Computed values

Calculations on Al2GaF9 (space group P-3m1) with DFT (LDA) (remark: doubtful: the cell and its end members may not have kept one structure) yield an energy of mixing from AlF3 and GaF3 in the Pm-3m structure of 6.413 meV/atom.